DFT results

[HSE06 on r2SCAN geometries] non-crystalline Ga2O3, O atom (neighbours Ga at 1.87 Å (which has 5 O), Ga at 1.88 Å (4 O), Ga at 1.94 Å (5 O); 2.79 Å from the defect) at an O vacancy holding one H (charge +1; as H on metal; the missing O was bonded to 3 Ga; nearest metals Ga at 1.8 Å, Ga at 2.0 Å, Ga at 2.3 Å, Ga at 3.1 Å and Ga at 3.2 Å) (remark: such values missed their lab check; a learned potential made the glass): quadrupole coupling C_Q of ¹⁷O = 5.93 MHz, field-gradient asymmetry η = 0.42